Calculated properties

Calculations on IrSnSe4 (C2/m) (-1.6% biaxial strain in the (100) plane) with optB86b-vdW yield a density of states within about 0.2 eV of the Fermi level of 0.663 states/eV per atom.
Calculations on Ga2AlPTe3 (Cm) with PBEsol+D3(BJ) (remark: doubtful: the result may owe much to the strain of another method's geometry) yield a computed band gap of 0.0 eV.
Calculations on KRbMg3GeP4 (P2) with DFT (r2SCAN) yield a static dielectric constant of 13.
Calculations on GaSb2O4Br (P4/mmm) with MACE-MPA-0 (machine-learned potential) (remark: without LO-TO splitting) yield a highest zone-center phonon of 582 cm⁻¹.
With DFT (r2SCAN), we obtain for normal spinel magnesium aluminium oxide (+1.6% uniaxial strain along [110], other dimensions held) a mean distance to the nearest neighbour of 1.924 Å, a shortest distance from Al to its first shell of neighbours of 1.919 Å and a longest distance from Al to its first shell of neighbours of 1.931 Å.
Calculations on Li2BaSe2 (P-3m1) with DFT (r2SCAN) yield a density of 4.015 g/cm³, a mean distance to the nearest neighbour of 2.703 Å, a lattice constant a of 4.458 Å, a lattice constant c of 7.428 Å and a mean distance from the Ba site to its 6 nearest neighbours of 3.264 Å.
Calculations on BaSbAs (Amm2) (at 4.5 GPa) with DFT (LDA) (remark: doubtful) yield a density of states within about 0.2 eV of the Fermi level of 0.331 states/eV per atom.
Calculations on Tl2AsF5 (I4mm) with PET-MAD-S 1.6 (machine-learned potential) (remark: without LO-TO splitting) yield a highest zone-center phonon of 608 cm⁻¹.